Calculated properties

At the r²SCAN+rVV10 level, an unsupported 4-cation-layer slab model of the rutile (P42/mnm) SnO2 (110) surface ((2×1) surface cell, 2 extra O in peroxide form per face per 43 Å²) (remark: not checked against measurements) shows a mean d(M–O_3c) at the surface of 2.11 angstrom, an average q_Bader of surface O bound to 3 cations of -1.27 e, a mean bond length of peroxide O bound to 1 cation (at the surface) of 2.12 Å, a mean Bader charge of peroxide O bound to 1 cation (at the surface) of -0.52 e, a mean bond length of peroxo O with 2 cation neighbors at the surface of 2.14 angstrom and a mean Bader charge of peroxide O bound to 2 cations at the surface of -0.70 e.